compound & space group & case & theory & remark & result \\
\hline
delta-Al$_3$Ni$_2$ & - & Bi atom occupying an Al lattice site (6-fold site), substitution level 1/18 & BEEF-vdW & - & DOS within ~0.4 eV of E$_F$ 0.287 states/eV per atom \\
C15 TaV2 & Fd-3m & Au substituting for V, 1 in 16 & r2SCAN+SOC & - & substitutional energy -1.07 eV \\
Cu$_2$HfS$_2$Se & #12 & - & GGA-PBEsol & without LO-TO splitting & highest optical phonon frequency at Γ 351 cm^-1 \\
O1-NiO$_2$ & #164 & Sb atom occupying a Ni lattice site, substitution level 1/9 & rVV10+U & - & calculated widest gap in the density of states around E$_F$ 0.983 eV; calculated gap between the highest occupied and lowest unoccupied levels 0.000 eV \\
Fe2P2U & #129 & Mn incorporated on the Fe sublattice (4-fold site), dopant: Mn, 12.5% & GGA-PBEsol & doubtful: the average over energy may be far from the value at the Fermi level itself, and can even change the other way & DOS within ~0.4 eV of E$_F$ 1.292 states/eV per atom \\
UNiSb2 & P4/nmm & (100) surface, 8.6 Å film & vdW-DF2 & - & total magnetic moment per atom 0.49 Bohr magnetons per atom \\
rhombohedral Mn$_5$Al$_8$ & - & Hf atom occupying a Mn lattice site (next to 3 Al and 9 Mn), substitution level 1/10 & PBEsol+DMFT & - & largest long-lived d-shell local moment in the paramagnetic state 2.480 μB; largest instantaneous d-shell moment m$_{inst}$ 2.926 μB \\
lithium tantalum oxide Li$_2$TaO$_3$ & #12 & neutral Li vacancy (site 3 of 3), supercell size: 36 atoms, reference: pure elements & WC & doubtful: it includes the strain energy of another functional's geometry & E$_f$ 1.99 eV \\
Ni2MoGe3 & Pmc21 & (110) surface, 9.8 Å film & PET-OMat-S (machine-learned potential) & - & surface energy per unit area 1.56 J/m2 \\
BaGeO3 & P212121 & - & GGA-PBEsol & - & cell volume per atom 16.7 Å3/atom \\
barium copper silicide BaCuSi & #198 & - & PET-MAD-S 1.6 (machine-learned potential) & - & lowest zone-center optical phonon frequency (negative if imaginary) 68.73 cm^-1 \\
Ca$_2$SiTe$_4$ & #65 & - & GGA-PBEsol & - & ρ 4.438 g/cc; average nearest-neighbor distance 2.860 Å; length of lattice vector a 9.302 Å; length of lattice vector b 12.43 Å; length of lattice vector c 4.003 Å; average distance from Te to the nearest atom 2.770 Å \\
palladium arsenide Pd$_4$As & #114 & (001)-oriented surface, t$_{film}$ = 8.5 Å & r2SCAN+SOC & - & DOS within ~0.2 eV of E$_F$ 0.615 states/eV per atom \\
Al$_3$GaP$_3$Sb & #38 & - & r²SCAN & - & transverse elastic wave velocity in the polycrystal 3.712 km s⁻¹; Debye temperature (elastic) 434.9 K \\
Cu3AsS4 & I-42m & Pd substituting for Cu (site 1 of 2), 1 in 15 & MACE-MPA-0 (machine-learned potential) & - & substitutional energy 0.47 eV \\
vacancy-ordered double perovskite Rb$_2$HfCl$_6$ (111) & #225 & t$_{film}$ = 5.8 Å & r2SCAN+rVV10 & - & surface energy per unit area 0.15 J/m2 \\
La2Ni3Si2 & C2/m & (001) surface, 5.9 Å film & PET-OMat-S (machine-learned potential) & - & surface energy per unit area 1.30 J/m2 \\
zirconium titanium tin sulfide ZrTi$_2$Sn$_2$S$_{10}$ & #156 & N atom occupying a S lattice site (site 6 of 10), substitution level 1/30 & LDA & - & total magnetic moment per cell 1 μB; maximum local spin moment 0.750 μB \\
Mg-Pt-Ga compound MgPtGa$_3$ & #107 & (100)-oriented surface, t$_{film}$ = 7.6 Å & MS-B86bl & - & electron work function 3.67 eV \\
Ag$_3$PS$_4$ & #31 & Zr atom occupying an Ag lattice site (site 1 of 2), substitution level 1/12 & HSE06 & - & substitutional energy -0.79 eV \\
Cd5S3Te2 & Imm2 & (100) surface, 4.3 Å film & HISS & - & CBM depth below vacuum 3.28 eV \\
Ti-Pt compound TiPt & #62 & (001)-oriented surface, t$_{film}$ = 10.9 Å & rMS-RPBEl & - & electron work function 3.83 eV \\
SnSi$_3$As$_4$S$_4$ & #1 & - & rev-vdW-DF2 & - & direction-averaged hole mass m$_h$ (harmonic mean) 1.039 m_e \\
Co-Cu compound Co$_2$Cu$_3$ & #12 & - & r²SCAN & - & cell volume per atom 11.2 Å3/atom \\